Within r²SCAN, GeZrO₄ [R3̄m, no. 166] (in the unit cell of HfZrO₄) is found to have a hole effective mass (harmonic mean over directions) of 1.459 m₀. Within PET-OMAD-S (machine-learned potential), Ga [I4̄3d, no. 220] (biaxially strained by -0.5% in the (111) plane) is found to have a strain-induced change in total energy of -1.096 meV/atom and an avg. in-plane stress (+ = tension) of 0.260 GPa. Within PBE, indium scandium aluminum nitride (InScAl₄N₆) [Cm, no. 8] is found to have a hole effective mass (harmonic mean over directions) of 1.305 m₀. yttrium gadolinium oxide (YGdO₃) [P3m1, no. 156] (uniaxial strain ∥ [11̄00]: -1%) was studied in PBEsol, where its max. atomic spin moment ms equals 6.774 μ_B, its strain-induced change in total energy equals 0.428 meV/atom and its uniaxial stress (tension positive) equals -0.973 GPa.